DFT results

* monoclinic Cd2HgZn2Te5 [No. 8], neutral vacant zinc site (VZn) (site 1 of 2), 30-site supercell, all Δμ = 0 relative to the elemental phases: DFT-HSE06 (remark: doubtful: it includes the strain energy of another functional's geometry) formation energy 3.10 eV
* tetragonal CaAg2Zn2 [No. 139]: vdW-DF3-opt1 density of states within about 0.2 eV of the Fermi level 0.439 states/eV per atom
* (10-10) hexagonal Y3AuAl3Si2 surface [No. 189], thickness t = 17.9 Å: DFT-HSE06 computed band gap 0.00 eV
* tetragonal Sc2Ga8Al [No. 123], neutral aluminum-on-gallium antisite (AlGa) (site 3 of 3), 44-site supercell, all Δμ = 0 relative to the elemental phases: DFT-PBEsol formation energy 0.13 eV
* ScTi2Al4 [I4/mmm], neutral Ti vacancy, 28-atom cell, from the pure elements: MACE-MPA-0 (machine-learned potential) formation energy 2.19 eV
* MoN [P63/mmc], As substituting for Mo (site 1 of 2), 1 in 16: DFT-r2SCAN substitution energy 3.57 eV
* Sc13Ag13S2O24 [R-3], middle pair: DFT-HSE06 computed widest gap near the Fermi level 3.123 eV, computed gap between filled and empty levels 3.123 eV, interaction energy of the pair (negative for attraction) 1.816 eV
* trigonal AlNbCN [No. 156], substitutional boron impurity at the carbon site (BC), 1 out of 9: DFT-HSE06 density of states within about 0.4 eV of the Fermi level 0.221 states/eV per atom
* monoclinic BaPt2P3 [No. 14], substitutional gold impurity at the platinum site (AuPt) (site 2 of 3), 1 out of 8: DFT-HSE06 computed gap between filled and empty levels 0.000 eV
* hexagonal Hf3Zr3GeSi2 [No. 189]: DFT-HSE06 density of states within about 0.4 eV of the Fermi level 0.409 states/eV per atom
* Cd2Ge2PBiAs2 [C2]: DFT-PBEsol mean distance from As to its 4 nearest neighbours 2.562 Å, mean distance from Bi to its 4 nearest neighbours 2.783 Å
* tetragonal MgY4Ga3 [No. 123], substitutional cadmium impurity at the magnesium site (CdMg), 1 out of 4: OFR2 (remark: doubtful: it includes the strain energy of another functional's geometry) substitution energy -0.53 eV
* MgCu2SnTe4 [P-42m]: DFT-PBEsol formation energy -0.26 eV/atom
* cubic Mg2Rh6C [No. 225], substitutional phosphorus impurity at the carbon site (PC), 1 out of 4: DFT-PBEsol density of states within about 0.4 eV of the Fermi level 0.789 states/eV per atom
* (110) orthorhombic Ti2NbSn surface [No. 63], thickness t = 10.4 Å: DFT-PBEsol density of states within about 0.2 eV of the Fermi level 1.023 states/eV per atom
* SrAgCu2Sb2 [P-3m1], Hf substituting for Sr, 1 in 4: DFT-HSE06 (remark: doubtful: this method may have relaxed the cell to another structure than the given one) density of states within about 0.4 eV of the Fermi level 0.240 states/eV per atom
* trigonal Mg6Pt2Ag [No. 164]: PET-MAD-S 1.6 (machine-learned potential) volume 17.6 Å³/atom
* orthorhombic Ca3Ag2Zn [No. 65], neutral hydrogen in an interstitial position (H_i), 24-site supercell, all Δμ = 0 relative to the elemental phases: DFT-HSE06 (remark: doubtful: it includes the strain energy of another functional's geometry) formation energy -0.31 eV
* Sr2IrNiO6 [I4/m], K substituting for Sr, 1 in 8: DFT-r2SCAN computed widest gap near the Fermi level 0.380 eV
* (11-20) rhombohedral YNi2Cu surface [No. 166], thickness t = 6.1 Å: PET-OMat-S (machine-learned potential) surface energy 1.56 J/m2
* hexagonal La3CoGaS7 [No. 173], neutral vacant sulfur site (VS) (site 3 of 3), simulation box of 24 atoms: PBEsol+U net spin moment of the cell 6 μB, largest spin moment on one atom 2.625 μB
* tetragonal SrAg2GeSi [No. 107]: DFT-r2SCAN density of states within about 0.2 eV of the Fermi level 0.287 states/eV per atom
* scheelite lithium yttrium fluoride: DFT-r2SCAN (remark: doubtful) hole mass (harmonic mean over directions) 8.158 m_e
* Hg3Zn2Se5 [Cm], neutral Zn vacancy (site 2 of 2), 30-atom cell, from the pure elements: r2SCAN+SOC (remark: doubtful: it includes the strain energy of another functional's geometry) formation energy 3.04 eV
* D024 TiPt3, substitutional bismuth impurity at the platinum site (BiPt) (site 1 of 2), 1 out of 24: rMS-RPBEl density of states within about 0.4 eV of the Fermi level 0.578 states/eV per atom
* (010) monoclinic In5N2AsSb2 surface [No. 8], thickness t = 4.0 Å: DFT-HSE06 (remark: doubtful: it includes the strain energy of another functional's geometry) surface energy 0.30 J/m2
* hexagonal Mn3Ge, substitutional nickel impurity at the germanium site (NiGe), 1 out of 6: DFT-r2SCAN lattice constant a 5.398 Å, lattice constant c 4.318 Å, mean distance from the doped site to its 12 nearest neighbours 2.689 Å, change in volume per atom -3.028 %
* tetragonal Mg2Cd3Te5 [No. 119]: DFT-r2SCAN formation energy -0.76 eV/atom
* platinum monoboride (PtB), film, in (100) orientation,, thickness ≈ 8 Å, Co substituted for the outermost Pt: DFT-r2SCAN density of states within about 0.2 eV of the Fermi level 0.402 states/eV per atom, spin polarisation near the Fermi level -26.69 %, largest spin moment on one atom 1.536 μB
* Pd6AgSb [P4/mmm]: DFT-HSE06 density of states within about 0.4 eV of the Fermi level 0.501 states/eV per atom
* TiMnRhSn [F-43m], neutral Rh-on-Mn antisite, 32-atom cell: DFT-r2SCAN (remark: doubtful: the moment doesn't fit the electron count, so bands are partly filled on this k-mesh) net spin moment of the cell 15.48 μB, largest spin moment on one atom 2.972 μB
* Sr4Ag4TeS3Br4 [I4mm]: DFT (LDA) (remark: doubtful: it includes the strain energy of another functional's geometry) formation energy -1.47 eV/atom